Task: estimate the DFT-PBEsol result for ruthenium monosilicide (RuSi) in #221 (at a constant hydrostatic tensile stress of 2 GPa).
Answer: lattice parameter a 2.918 angstrom
Experimentally, RuSi (CsCl type, Pm-3m) at ambient pressure has a = 2.909 Å.

Q: What does DFT (LDA) give for ZnO:Na (layered hexagonal, planarity enforced, Na = 4.17% of cations, compensating V_O = 2.08% of O sites) (fully relaxed Zn₄₆Na₂O₄₇ supercell, one special quasi-random structure) (remark: not checked against measurements)?
A: The lattice parameter a is 3.391 angstrom and the unit-cell dimension along the c axis is 4.402 angstrom.

Q: What does r2SCAN+rVV10 give for perovskite KNbO3 ((110) film at -2% biaxial strain, space group Amm2, pseudocubic axes a ≤ b) (remark: not checked against measurements)?
A: The lattice parameter a is 4.003 angstrom, the unit cell parameter b is 4.003 angstrom, the length of lattice vector c is 3.927 angstrom, the unit-cell volume per formula unit (V/Z) is 62.89 Å3, the average bond angle at anions shared by neighboring octahedra is 171.7 degrees and the maximum absolute deviation of the lattice angles α, β, γ from 90° is 2.2 degrees.

Q: What does DFT (LDA) give for zinc blende ZnO with Sn on 2.08% of the cation sites and compensating vacancies on 2.08% of the cation sites (stress-free, one quasi-random Zn46SnO48 cell) (remark: not checked against measurements)?
A: The lattice parameter a is 4.501 angstrom.

Q: What does r2SCAN+rVV10 give for flat-constrained layered hexagonal ZnO with 4.17% S substitution on the anion sublattice (relaxed lattice, Zn₄₈O₄₆S₂ simulation cell) (remark: not checked against measurements)?
A: The lattice parameter a is 3.427 angstrom and the unit-cell dimension along the c axis is 4.523 angstrom.

Task: estimate the DFT-r2SCAN result for Ca-substituted ZnO in the layered hexagonal phase, kept flat, with Ca at 25% cation-site occupancy (εxx = εyy = +1% referred to the wurtzite phase's (0001) plane, one SQS realization, Zn₃₆Ca₁₂O₄₈) (remark: not checked against measurements).
Answer: lattice parameter a 3.412 angstrom and unit-cell dimension along the c axis 4.824 angstrom

Task: estimate the r2SCAN+rVV10 result for wurtzite Zn0.67Mg0.33O with In on 4.17% of the cation sites and compensating vacancies on 2.08% of the cation sites (stress-free, one quasi-random Zn29Mg16In2O48 cell) (remark: not checked against measurements).
Answer: lattice parameter a 3.272 angstrom and unit-cell dimension along the c axis 5.092 angstrom

Task: estimate the DFT-r2SCAN result for TiAl in P4/mmm (L10 structure).
Answer: lattice parameter a 3.975 angstrom and length of lattice vector c 4.062 angstrom

Task: estimate the DFT-r2SCAN result for AlN:Zn,Ti (16.7 and 16.7 cat%, respectively), layered hexagonal structure with the layers fixed flat (εxx = εyy = 0% referred to the wurtzite phase's (0001) plane, one SQS realization, Al₃₂Zn₈Ti₈N₄₈) (remark: not checked against measurements).
Answer: lattice parameter a 3.168 angstrom and unit-cell dimension along the c axis 4.530 angstrom

Q: What does r2SCAN+rVV10 give for GaN:Be,Sn (12.5 and 12.5 cat%, respectively), layered hexagonal structure with the layers fixed flat (fully relaxed Ga₃₆Be₆Sn₆N₄₈ supercell, one special quasi-random structure) (remark: not checked against measurements)?
A: The lattice parameter a is 3.280 angstrom and the unit-cell dimension along the c axis is 4.838 angstrom.

Q: What does DFT-PBEsol give for zinc blende Al0.67Sc0.33N with Mg on 4.17% of the cation sites and Ti on 4.17% of the cation sites (stress-free, one quasi-random Al28Sc16Ti2Mg2N48 cell) (remark: not checked against measurements)?
A: The lattice parameter a is 4.554 angstrom.

Task: estimate the DFT (LDA) result for perovskite BaTiO3 with 1 Ga for Ti and 1 Ta for Ti in 8 formula units (lowest arrangement found, stress-free, space group Cm, pseudocubic axes a ≤ b ≤ c) (remark: not checked against measurements).
Answer: lattice parameter a 3.954 angstrom, unit cell parameter b 3.954 angstrom, length of lattice vector c 3.965 angstrom, unit-cell volume per formula unit (V/Z) 62.00 Å3 and average bond angle at anions shared by neighboring octahedra 176.0 degrees

Task: estimate the r2SCAN+rVV10 result for Al₀.₆₇Sc₀.₃₃N:Mg,Si (4.17 and 4.17 cat%, respectively), layered hexagonal structure with the layers fixed flat (fully relaxed Al₂₈Sc₁₆Si₂Mg₂N₄₈ supercell, one special quasi-random structure) (remark: not checked against measurements).
Answer: lattice parameter a 3.438 angstrom and unit-cell dimension along the c axis 4.267 angstrom

Q: What does DFT (LDA) give for sphalerite-structure AlN:(Sr,Si) with 8.33 at.% Sr and 8.33 at.% Si relative to all cations (fully relaxed Al₄₀Sr₄Si₄N₄₈ supercell, one special quasi-random structure) (remark: not checked against measurements)?
A: The lattice parameter a is 4.413 angstrom.

Q: What does DFT (LDA) give for rock salt AlN with P on 8.33% of the anion sites (stress-free, Al48P4N44 cell) (remark: not checked against measurements)?
A: The lattice parameter a is 4.121 angstrom.

Q: What does DFT-PBEsol give for polar orthorhombic (Pca21) HfO2 with Sr on 6.25% of the cation sites and W on 6.25% of the cation sites (stress-free, one quasi-random Hf28Sr2W2O64 cell) (remark: not checked against measurements)?
A: The lattice parameter a is 5.245 angstrom, the b-axis lattice parameter is 5.050 angstrom and the unit-cell dimension along the c axis is 5.074 angstrom.

Task: estimate the DFT-r2SCAN result for wurtzite ZnO with 8.33% of the anions replaced by S (relaxed lattice, Zn₄₈O₄₄S₄ simulation cell) (remark: not checked against measurements).
Answer: lattice parameter a 3.279 angstrom and unit-cell dimension along the c axis 5.294 angstrom

Task: estimate the r2SCAN+rVV10 result for a NaCl-type MgO–ZnO superlattice with (001) orientation (alternating layers 3 and 1 cation planes thick, unstressed, P4/mmm structure, pseudocubic setting with a ≤ b) (remark: not checked against measurements).
Answer: lattice parameter a 4.208 angstrom, unit cell parameter b 4.208 angstrom, length of lattice vector c 4.205 angstrom and unit-cell volume per formula unit (V/Z) 18.62 Å3

Task: estimate the DFT (LDA) result for Sr/Ge co-doped rocksalt AlN with 4.17% Sr and 4.17% Ge on the cation sites (fully relaxed Al₄₄Sr₂Ge₂N₄₈ supercell, one special quasi-random structure) (remark: not checked against measurements).
Answer: lattice parameter a 4.080 angstrom

Q: What does DFT-PBEsol give for zinc blende AlN with Li on 12.5% of the cation sites and V on 12.5% of the cation sites (stress-free, one quasi-random Al36Li6V6N48 cell) (remark: not checked against measurements)?
A: The lattice parameter a is 4.401 angstrom.

Task: estimate the DFT-r2SCAN result for rock salt AlN with Ca on 12.5% of the cation sites and compensating vacancies on 4.17% of the N sites (stress-free, one quasi-random Al42Ca6N46 cell) (remark: not checked against measurements).
Answer: lattice parameter a 4.173 angstrom

Task: estimate the r2SCAN+rVV10 result for NaCl-type Al₀.₇₅Sc₀.₂₅N with silicon substituting for 2.08% of the cations and carbon for 2.08% of the anions (fully relaxed Al₃₅Sc₁₂SiCN₄₇ supercell, one special quasi-random structure) (remark: not checked against measurements).
Answer: lattice parameter a 4.172 angstrom

Q: What does DFT (LDA) give for B3-type Zn₀.₆₇Mg₀.₃₃O:Ga with cation-site occupancies of 8.33% Ga and 4.17% compensating vacancies (fully relaxed Zn₂₆Mg₁₆Ga₄O₄₈ supercell, one special quasi-random structure) (remark: not checked against measurements)?
A: The lattice parameter a is 4.496 angstrom.

Task: estimate the DFT (LDA) result for GaN:Zn,Sn (8.33 and 8.33 cat%, respectively), layered hexagonal structure with the layers fixed flat (fully relaxed Ga₄₀Zn₄Sn₄N₄₈ supercell, one special quasi-random structure) (remark: not checked against measurements).
Answer: lattice parameter a 3.309 angstrom and unit-cell dimension along the c axis 4.723 angstrom